First-principles data

SbGaS2Te [Imm2] by PET-OMAD-S (machine-learned potential) → ΔEf -0.17 eV atom⁻¹
lithium metasilicate [Cmc21] by DFT-r2SCAN → conduction-band effective mass 0.57 m_e